otherwise H-terminated Si(110), band of the bend of SiH bonded to three Si (2 modes per cell) at the reacting site after the step SiH3* → SiH* + H2(g) (at two bonded surface atoms (Si-SiH3 and Si-H)), supercell cross-section 1.3 nm² | GGA-PBEsol (remark: not checked against measurements; the product may have lower forms) | IR intensity per cell with the field normal to the surface 2.1 km/mol
(101) surface of α-cristobalite SiO<sub>2</sub> with 4.9 Q³ silanols/nm², band of the rock of CH3 bonded to N (mixed with the antisymmetric deformation of CH3 bonded to N; N-C stretch of CH3 bonded to N; the highest in wavenumber of 3 such; one mode per cell) at the reacting site after the step O-Hf(C5H5)(NMe2)2* → O-HfH(C5H5)(NMe2)* + MeN=CH2 (earlier: HfCp(NMe2)3 binds at O-H and loses NMe2 as HNMe2), supercell cross-section 1.6 nm² | GGA-PBEsol (remark: not checked against measurements; the product may have lower forms; rough, from few k-points) | sum of the two in-plane components of the infrared intensity per cell 20 km/mol